We ran DFT-HSE06 on the (110) surface of antifluorite Li2S (space group Fm-3m) (10.1 Å film) and found that its calculated minimum vertical band gap is 4.440 eV.
When a (0001)-oriented film of IrMn3 (around 8 angstroms thick, outermost manganese swapped out for magnesium) is calculated with vdW-DF-cx, the electronic DOS in a window of about ±0.2 eV centered on the Fermi energy is 0.978 states/eV per atom.
When the (010) AlInPAs surface (space group Cc, no. 9) (12.2 Å thick) is calculated with DFT-PBEsol, the avg. NN distance r_NN is 2.425 Å, the z_max − z_min of the slab's atomic positions is 10.95 Å and the shortest interatomic distance d_min is 2.332 Å.
When Sb replacing Si (6-fold site) in SnGe3Si2N8 (space group R3m, no. 160) (on 1 of 4 sublattice sites) is calculated with DFT-PBEsol, the substitutional energy is 4.87 eV.
When the (001) rutile chromium dioxide surface (7.3 Å thick) is calculated with DFT-PBE, the magnetic moment is 0.67 μ_B/atom.
We ran r²SCAN+rVV10 on Ga3Al2InN6 (space group P31m) and found that its formation enthalpy is -0.93 eV per atom.
We ran PBE+D3(BJ) on WMoSSe3 (space group Cm) and found that its lattice parameter a is 25.91 Å, its cell length b is 3.247 Å and its length of lattice vector c is 5.617 Å.
We ran DFT-PBEsol on the (100) Al2Sc3N5 surface (space group C2/m, no. 12) (4.4 Å thick) and found that its surface energy is 3.47 J/m^2.
We ran DFT (LDA) on the (100) TiZrSi2 surface (space group Pmn21, no. 31) (7.4 Å thick) and found that its workfunction is 3.98 eV.
We ran MACE-MPA-0 (machine-learned potential) on the (010) surface of BeVMn (space group Ama2) (7.7 Å film) and found that its surface energy is 2.56 J/m^2.
We ran PBE+D3(BJ) on MoW3Se3Te5 (space group Pm, no. 6) and found that its electronic DOS in a window of about ±0.4 eV centered on the Fermi energy is 0.296 states/eV per atom.
We ran DFT-PBEsol on Na4Rb3KTe4 (space group P-43m, no. 215) and found that its bulk elastic modulus is 16 GPa.